First-principles data

- Ga<sub>3</sub>P<sub>2</sub>As in Imm2: HSE06@PBE calculated lowest direct band-gap energy E<sub>dir</sub> 2.223 eV
- SnSi<sub>2</sub>Ge<sub>3</sub> in Imm2, (010) surface, H-capped slab of thickness 6.0 Å: HSE06@PBE calculated lowest direct band-gap energy E<sub>dir</sub> 1.747 eV
- GST-225 (Ge<sub>2</sub>Sb<sub>2</sub>Te<sub>5</sub>) in Cm, (010) surface, film thickness 6.1 Å: hybrid DFT (HSE06) calculated lowest direct band-gap energy E<sub>dir</sub> 0.993 eV; vs experimental value: bulk Ge2Sb2Te5 (hexagonal, P-3m1): optical gap = 0.5 eV
- aluminium tantalate (AlTaO<sub>4</sub>) in I4<sub>1</sub>md: HSE06@PBE calculated lowest direct band-gap energy E<sub>dir</sub> 4.573 eV